DFT results

When GeBi$_{2}$Sb$_{2}$S$_{7}$ in P3m1 is calculated with rev-vdW-DF2, the m$_{h}$* (harmonic average over directions) is 0.398 m₀.
We ran GLLB-SC on MoSeTe in P-3m1 and found that its m$_{h}$* (harmonic average over directions) is 1.243 m₀.
When CsLiPb2Cl6 in P4/mmm (at 3 GPa) is calculated with LDA, the m$_{h}$* (harmonic average over directions) is 0.470 m₀.
We ran r²SCAN+rVV10 on CdZnSSe in P3m1 and found that its m$_{h}$* (harmonic average over directions) is 0.384 m₀.
We ran PW91 on Pb$_{2}$SSe in C2/m (remark: doubtful) and found that its m$_{h}$* (harmonic average over directions) is 0.146 m₀.
We ran r2SCAN on Cu$_{2}$InGaO$_{4}$ in P2/m (remark: doubtful) and found that its m$_{h}$* (harmonic average over directions) is 1.151 m₀.
When BaPbSn$_{2}$O$_{6}$ in P4/mmm is calculated with LDA+U (remark: doubtful), the m$_{h}$* (harmonic average over directions) is 1.380 m₀.
We ran PBEsol on tetragonal HfO$_{2}$ (under biaxial strain of -1% in the (001) plane) (remark: doubtful) and found that its m$_{h}$* (harmonic average over directions) is 1.201 m₀.
We ran r2SCAN on ScInN$_{2}$ in C2/m (under biaxial strain of -0.75% in the (001) plane) (remark: doubtful) and found that its m$_{h}$* (harmonic average over directions) is 0.560 m₀.
We ran PBEsol on Sn3Ge3N8 in Pm (remark: doubtful) and found that its m$_{h}$* (harmonic average over directions) is 2.576 m₀.
We ran PBEsol on ScGaAl$_{2}$O$_{6}$ in Cm (remark: doubtful) and found that its m$_{h}$* (harmonic average over directions) is 3.581 m₀.
We ran r2SCAN on a free-standing 2D crystal of Sb$_{2}$SeTe$_{2}$ (biaxial in-plane strain ε = +1.5%) and found that its m$_{h}$* (harmonic average over directions) is 0.630 m₀.
When HfZrCl8 in P-1 (-3.6% biaxial strain in the (100) plane, other dimensions held) is calculated with optB88-vdW (remark: doubtful), the m$_{h}$* (harmonic average over directions) is 1.524 m₀.
When CSi$_{2}$N$_{4}$ in P2$_{1}$/m is calculated with PBEsol, the m$_{h}$* (harmonic average over directions) is 1.020 m₀.
When Cs$_{2}$LiVS$_{4}$ in Fddd (uniaxial [010] strain of +2.4%, laterally clamped) is calculated with PBEsol, the m$_{h}$* (harmonic average over directions) is 2.176 m₀, the total energy per atom referenced to zero strain is 0.963 meV/atom and the uniaxial stress (tension positive) is 0.508 GPa.
When a free-standing 2D crystal of Hf$_{3}$Zr$_{2}$S$_{10}$ (uniaxial Δa/a$_{0}$ = +1.5% at fixed transverse dimensions, with a the shortest lattice vector) is calculated with RPBE, the m$_{h}$* (harmonic average over directions) is 0.269 m₀.
When CdSiO3 in R32 (on the lattice of ZnSiO3) is calculated with PBEsol, the m$_{h}$* (harmonic average over directions) is 1.159 m₀.
We ran PBE+D3(BJ) on Zn$_{10}$SSe$_{8}$Te in Cm (under biaxial strain of -2% in the (001) plane) (remark: doubtful) and found that its m$_{h}$* (harmonic average over directions) is 0.317 m₀.
We ran LDA on a free-standing 2D crystal of GeBiInSe$_{4}$ (remark: doubtful: the gap is so narrow that the bands may be inverted) and found that its m$_{h}$* (harmonic average over directions) is 0.536 m₀.
When palmierite-type Sr$_{3}$P$_{2}$O$_{8}$ (under biaxial strain of +0.8% in the (0001) plane) is calculated with PBE, the m$_{h}$* (harmonic average over directions) is 2.071 m₀, the total energy per atom referenced to zero strain is 0.848 meV/atom and the direction-averaged in-plane stress σ$_{ip}$ (positive for tension) is 1.530 GPa.
When CdZnNb$_{2}$O$_{7}$ in C2 is calculated with PBE (remark: doubtful), the m$_{h}$* (harmonic average over directions) is 2.595 m₀.
We ran r2SCAN on an ultrathin sheet of AlCl₃ (strained +1% along both in-plane axes) and found that its m$_{h}$* (harmonic average over directions) is 2.000 m₀, its total energy per atom referenced to zero strain is 1.036 meV/atom and its average in-plane stress σ$_{2D}$ (+ tensile, − compressive) is 0.579 N/m.
When CsSi in I4$_{1}$/acd (+2.25% (100) biaxial strain, out-of-plane dimension fixed) is calculated with PBEsol, the m$_{h}$* (harmonic average over directions) is 1.257 m₀, the total energy per atom referenced to zero strain is 3.822 meV/atom and the direction-averaged in-plane stress σ$_{ip}$ (positive for tension) is 0.746 GPa.
We ran PBEsol on Al$_{8}$P$_{3}$As$_{5}$ in Amm2 (using the Ga$_{8}$P$_{3}$As$_{5}$ cell parameters) and found that its m$_{h}$* (harmonic average over directions) is 0.294 m₀.
When Sn$_{2}$CdS$_{3}$ in P$\bar{3}$m1 is calculated with PBE (remark: doubtful: the gap is so narrow that the bands may be inverted), the m$_{h}$* (harmonic average over directions) is 0.357 m₀.
When SrMgTi$_{2}$O$_{6}$ in P4mm is calculated with r2SCAN (remark: doubtful), the m$_{h}$* (harmonic average over directions) is 1.570 m₀.
When NaI in Fm$\bar{3}$m (uniaxially strained by -1.5% along [111]) is calculated with PBEsol, the m$_{h}$* (harmonic average over directions) is 0.767 m₀, the total energy per atom referenced to zero strain is 0.460 meV/atom and the uniaxial stress (tension positive) is -0.260 GPa.
We ran PBEsol on MgCd$_{3}$S$_{4}$ in Pm (using the MgZn$_{3}$S$_{4}$ cell parameters) and found that its m$_{h}$* (harmonic average over directions) is 0.508 m₀.
When BaPbTi$_{2}$O$_{6}$ in Amm2 is calculated with PBE (remark: doubtful), the m$_{h}$* (harmonic average over directions) is 1.465 m₀.
When CdMg2ZnO4 in Pm is calculated with PBEsol, the m$_{h}$* (harmonic average over directions) is 1.027 m₀.
We ran r2SCAN on ZrSiC$_{2}$ in P6$_{3}$mc and found that its m$_{h}$* (harmonic average over directions) is 0.291 m₀.
When Y$_{2}$GeSiO$_{7}$ in Cm is calculated with PBE (remark: doubtful), the m$_{h}$* (harmonic average over directions) is 3.253 m₀.